Simulation summary

Task: estimate the r²SCAN result for Hf5Ru4Zn [No. 123].
Answer: Fermi-level DOS including spin-orbit effects 0.16 per eV per atom and cohesion energy calculated with SO coupling 6.34 eV/atom